Calculated properties

Formula; System; Method; Remark; Result
a-Al2O3 on a-SiO2; "O atom (bonded to 4 Al at 1.75 to 2.28 Å; 2.1 Å from the defect's centre; 5.5 Å into the amorphous Al2O3 from the interface) at an O vacancy (charge +2; 4.4 Å into the amorphous Al2O3 from the interface) in a stack"; PBEsol ΔSCF on HSE06 geometries; "atoms' shifts narrowly missed their lab check; one small model of the interface; includes a wider rearrangement of the stack"; final-state contribution to the O 1s core-level shift relative to the same atom without the defect -0.40 eV
Al2O3 film on the Al0.25Ga0.75N(0001) substrate; "O atom (bonded to 3 Al at 1.86 to 1.91 Å; 2.4 Å from the defect's centre; 1.3 Å into the amorphous Al2O3 from the interface at the N face (000-1) of Al0.25Ga0.75N) at an O vacancy (charge +2; 3.2 Å into the amorphous Al2O3 from the interface at the N face (000-1) of Al0.25Ga0.75N) in a stack"; PBEsol ΔSCF on HSE06 geometries; "atoms' shifts narrowly missed their lab check; one small model of the interface; the glass has partly ordered; includes a wider rearrangement of the stack; atoms move off their sites"; final-state contribution to the O 1s core-level shift relative to the same atom without the defect -0.04 eV
orthorhombic Hf0.5Zr0.5O2(100) film on an amorphous SiO2 substrate; "O atom (bonded to 1 Si at 1.61 Å, 1 Zr at 2.07 Å and 1 Hf at 2.46 Å; 0.5 Å from the defect's centre; 0.1 Å into the orthorhombic Hf0.5Zr0.5O2 from the interface) at an O vacancy (charge +2; 0.3 Å into the orthorhombic Hf0.5Zr0.5O2 from the interface) in a stack"; PBEsol ΔSCF on HSE06 geometries; "atoms' shifts narrowly missed their lab check; one small model of the interface; the alloy is an ordered stand-in; includes a wider rearrangement of the stack; atoms move off their sites; the defect has rebonded away from its first site"; final-state contribution to the O 1s core-level shift relative to the same atom without the defect 0.00 eV
hydroxylated wurtzite ZnO(0001), with 5.6 bridging OH per nm²; "surface O atom (bonded to H and 2 Zn; donating an H bond to O; 0.2 Å above the adsorbate-free surface's top heavy atom; one of 2 alike) beside the adsorbed product of the step OH* + MeSO3H → O3SMe* + H2O, coverage 0.92 per nm²"; r2SCAN ΔSCF on r2SCAN+rVV10 geometries; "its lab check passed, but had no case like this; the slab has an unscreened polarization field; the product may have lower forms"; final-state (screening) contribution to the O 1s binding energy shift from the substrate line 1.01 eV